First-principles data

With DFT (r2SCAN), we obtain for ZrRb2O3 (space group Cmc21) a total magnetic moment per atom of 0.00 μB per atom.
With DFT (r2SCAN), we obtain for CsHfF5 (space group P4/mmm) a total magnetic moment per atom of 0.00 μB per atom.